{"formula": "Ge(110) surface with each topmost Ge atom bonded to one H atom", "case": "etch step (*Ge)(*GeH)2GeH + CF2(g) → (*Ge)(*GeH)GeH-CF2-*GeH (CF2 inserting into the Ge-Ge chain bond), 1.36 nm² cell", "xc": "HSE06-D3(BJ)//r²SCAN+rVV10", "remark": "not checked against measurements", "ΔE_ads prior to reaction (< 0 when bound) [eV]": -0.14, "reaction energy ΔE_r (product relative to isolated reactants) [eV]": -1.22}
{"formula": "Ta4N5", "sg": "I4/m", "case": "Sc on Ta's site", "xc": "r2SCAN", "remark": "not checked against measurements", "Sc impurity formation energy, referenced to bulk Sc and bulk Ta [eV]": -2.10}